Computed values

crystal & symmetry & system & method & remark & result \\
\hline
α-cristobalite SiO$_{2}$(101) surface with a single-silanol density of 4.9 nm⁻² & - & reaction O-InMe2* + O3 → O-InMe(CH2-OOOH)* (oxidant's insertion; following O-H* + InMe3 → O-InMe2* + CH4; the grafted In is bonded to one O and one OH of the surface), slab model with a 1.63 nm² lateral cell & transition-state theory on r2SCAN+rVV10 & not checked against measurements; an electron probably moves on adsorption; one determinant describes ozone poorly; the surface has already gained unpaired spins & lg(k/s⁻¹), adsorbed state → TS, at 100 °C 0.4; lg(k/s⁻¹), adsorbed state → TS, at 200 °C 3.1; lg(k/s⁻¹), adsorbed state → TS, at 300 °C 4.8; lg(k/s⁻¹), adsorbed state → TS, at 400 °C 6.0 \\
ScAl$_{3}$ & No. 221 & freestanding 1.3 nm (110) film, thickness 9 atomic layers, two Al-terminated surfaces, T = 300 K, I ∥ [001] & r2SCAN & not checked against measurements & ballistic conductance per unit width for a Fermi level shift of -0.2 eV 10.2 G₀/nm; ballistic conductance per unit width for a Fermi level shift of -0.1 eV 11.2 G₀/nm; ballistic conductance per unit width for a Fermi level shift of +0.1 eV 9.47 G₀/nm; ballistic conductance per unit width for a Fermi level shift of +0.2 eV 8.50 G₀/nm \\
amorphous Si3N4 with 4.3 NH2 and 4.3 NH per nm² & - & inhibitor layer of 1-octanethiol (bound by OctSH + NH2* → C8H17S* + NH3), 1.16 nm² cell, 0.9 molecules per nm² & r2SCAN+rVV10 & one patch of a glass that a learned potential made; the slab has a lower form; this layer may not form & absolute energy of the slab's highest occupied level (vs. vacuum) -4.80 eV; energy of the slab's lowest empty electronic level with the vacuum level at zero -0.85 eV \\
3C-SiC & - & W in an interstitial position (W$_\text{i}$) & r2SCAN with HSE06 band edges & a lower state may be missing; spin-orbit coupling matters here, and is left out; less sure for a partly filled d or f shell & transition level ε(2+/+) measured from the VBM 1.14 eV; transition level ε(2+/+) measured down from the CBM 1.09 eV; transition level ε(+/0) measured from the VBM 1.94 eV; donor ionization energy (+/0) 0.28 eV \\
gas-phase ion-pair formation e⁻ + Co(CO)(NO)(NCMe) → Co(NO)(NCMe)⁻ + CO⁺ + e⁻ & - & NCMe: acetonitrile & PBE0-D3(BJ)//ωB97X-D3(BJ) & not checked against measurements & thermochemical reaction threshold ΔE(0 K) 14.38 eV \\
amorphous InGaZnO4 of low density (5.53 g/cm³) & - & O atom (bonded to 3 In; 3.50 Å from the defect) at interstitial H (charge -1; as a hydroxyl; nearest metals Zn at 2.4 Å, Ga at 2.5 Å, In at 2.5 Å, In at 2.8 Å and Ga at 3.2 Å) & r2SCAN & not checked against measurements; a learned potential made the glass; metals trap two of the electrons, and in HSE06 such forms are almost never as stable as charge +1; includes a lasting rearrangement of the glass; without the cell's charged background, about 0.2 eV higher per unit of positive charge; with the core hole its sign may differ & O 1s binding energy shift in the initial-state approximation, relative to the O mean in the pristine film -0.44 eV; initial-state contribution to the O 1s binding energy shift, referenced to the same atom with no defect present -0.04 eV \\
one HF molecule on free-standing monolayer h-BN with a ten-atom hole (two fused rings) whose 8 rim atoms each carry one H & - & the relaxed defect's two sides differ, and one is called the upper, in its physisorption well on the upper side & r2SCAN+rVV10 & - & height of its centre of mass above the sheet's mid-plane 0.77 Å; lateral COM distance from the defect centre 0.10 Å; angle between the line from the molecule's F to its H and the normal that points away from the sheet 121 degrees; QTAIM charge of the molecule -0.04 e; shortest distance from the molecule's H to the sheet's H 1.74 Å; min. r(F_mol···H_sheet) 2.18 Å \\
gas-phase protolytic ligand exchange between NbCl$_{5}$ and HN(CH$_{3}$)$_{2}$ forming Nb(N(CH$_{3}$)$_{2}$)Cl$_{4}$ and HCl & - & - & ωB97M-V//ωB97X-D3(BJ) & this method missed its lab check on activation energies & activation enthalpy ΔH‡ at 298 K for the singlet pathway from isolated reactants 31.8 kJ mol⁻¹ \\